Calculated properties

r2SCAN run on Co4Al2SiGe3 (Cm) finished: volume = 13 Å³/atom
SevenNet-l3i5 (machine-learned potential) run on MgLaAu4Zn2 (No. 166), point defect Mn_{Mg}, site fraction 1/4 finished: substitution energy = 1.2 eV
HSE06 run on Rh2Ni3 (R-3m), (10-11) surface, 4.5 Å film (remark: doubtful) finished: work function = 4.5 eV
HSE06 run on Ca3V2O8 (No. 166) finished: lattice constant a = 5.553 Å, lattice constant c = 18.79 Å, density = 3.476 g/cm³, mean distance to the nearest neighbour = 1.836 Å, mean distance from Ca to its 4 nearest neighbours = 2.395 Å; vs experiment: Ca3V2O8 (II, trigonal, R3c): density 3.177 g/cm³ (X-ray)
LDA run on (101) UBiTe surface (No. 129), 7.8 Å thick film finished: calculated band gap = 0.0 eV
PBEsol run on MgO (No. 225), point defect Co_{Mg}, site fraction 1/27 (remark: doubtful: the run may have ended in a false, metastable or unconverged electronic or spin state) finished: substitution energy = 4.7 eV
r2SCAN run on Cu3AuAg2In4Sn2 (No. 42) finished: mean distance from Cu to its 8 nearest neighbours = 2.699 Å
PBEsol run on Fe3Co3Pt2Ni2 (No. 99) finished: lowest optical phonon at the zone centre (negative if imaginary) = 68.56 cm⁻¹
r²SCAN+D3(BJ) run on TaNbCSe2 (P3m1), sheet, 1 layer (remark: doubtful) finished: density of states within about 0.2 eV of the Fermi level = 0.227 states/eV per atom
PET-OMat-S (machine-learned potential) run on Ag4HgGe2S7 (No. 9) finished: energy of formation = -0.2 eV/atom
r2SCAN run on TaMoN (R3m), (11-20) surface, 4.4 Å film finished: density of states within about 0.2 eV of the Fermi level = 0.456 states/eV per atom
r2SCAN run on Ag4GeSb3Te8 (No. 166), point defect P_{Te} (next to 3 Ag and 3 Sb), site fraction 1/16 finished: lattice constant a = 8.497 Å, lattice constant c = 20.77 Å, mean distance from the doped site to its 6 nearest neighbours = 2.762 Å, change in volume per atom = -1.877 %
r2SCAN run on SrPtO3 (R-3) finished: calculated smallest direct gap = 1.767 eV
r2SCAN run on Fe3Pt2Ni3 (No. 47), neutral point defect v_{Fe} (site 1 of 3), simulation box of 32 atoms finished: mean outward shift of the defect site's first shell of neighbours = -0.034 Å, largest shift of a host atom = 0.108 Å
PBEsol run on (100) FrGaS2 surface (No. 15), 10.3 Å thick film finished: ionization energy = 5.0 eV
rVV10 run on TaS2 (No. 166), point defect Ag_{Ta}, site fraction 1/8 finished: density of states within about 0.4 eV of the Fermi level = 0.486 states/eV per atom
r2SCAN run on (001) RuAl2 surface (No. 70), 11.0 Å thick film finished: surface energy = 2.1 J/m2
HSE06 run on (100) YCuS2 surface (No. 62), 6.6 Å thick film finished: calculated smallest direct gap = 3.149 eV
LDA run on (110) TaNbSn surface (No. 107), 12.4 Å thick film (remark: doubtful: it includes the strain energy of another functional's geometry) finished: surface energy = 1.9 J/m2
PBEsol+D3 run on (010) CsNa2H2F surface (No. 71), 11.5 Å thick film finished: ionization energy = 3.6 eV
PET-OMat-S (machine-learned potential) run on BaRh2SnAs (I4mm), P substituting for As, 1 in 5 finished: substitution energy = -0.6 eV
SevenNet-0 (machine-learned potential) run on (100) SrTiN2 surface (No. 129), 9.6 Å thick film finished: surface energy = 1.0 J/m2
HSE06 run on (10-10) In4PAs3 surface (No. 166), 3.4 Å thick film (remark: doubtful) finished: density of states within about 0.2 eV of the Fermi level = 0.318 states/eV per atom
r2SCAN run on Mg3Pd2AuGa3 (No. 189), point defect In_{Mg}, site fraction 1/9 finished: substitution energy = 0.5 eV